{"compound": "Hf12Ti5N18", "space_group": "P-3m1", "method": "r2SCAN", "formation energy from the elements [eV/atom]": -1.85}
{"compound": "RbNi9CuZn8Te2", "space_group": "No. 119", "method": "r2SCAN", "formation energy from the elements [eV/atom]": -0.27}
{"compound": "Cs2Sc3O2N2", "space_group": "No. 11", "method": "r2SCAN", "formation energy from the elements [eV/atom]": -2.24}
{"compound": "Hf11Nb5N16", "space_group": "No. 187", "method": "r2SCAN", "formation energy from the elements [eV/atom]": -1.69}
{"compound": "CuF2", "space_group": "No. 42", "measured": "CuF2 (P21/c): formation enthalpy = -542.7 kJ/mol (298 K)", "method": "HSE06+D3", "formation energy from the elements [eV/atom]": -1.66}
{"compound": "LaLu(BO3)2", "space_group": "No. 148", "method": "r2SCAN", "formation energy from the elements [eV/atom]": -3.31}
{"compound": "Sr4Ca4Co5Fe3O24", "space_group": "P1", "method": "r2SCAN", "formation energy from the elements [eV/atom]": -2.07}
{"compound": "MgSnN2", "space_group": "No. 227", "method": "r2SCAN+rVV10", "formation energy from the elements [eV/atom]": -0.52}
{"compound": "Cu6Al19Se32", "space_group": "No. 111", "method": "r2SCAN", "formation energy from the elements [eV/atom]": -0.89}
{"compound": "Zn2NCl", "space_group": "No. 164", "method": "r2SCAN+D4", "formation energy from the elements [eV/atom]": -0.54}
{"compound": "Ti16Ru15Sb", "space_group": "No. 160", "method": "r2SCAN", "formation energy from the elements [eV/atom]": -0.75}
{"compound": "ScZrTe2", "space_group": "No. 164", "method": "r2SCAN", "formation energy from the elements [eV/atom]": -1.10}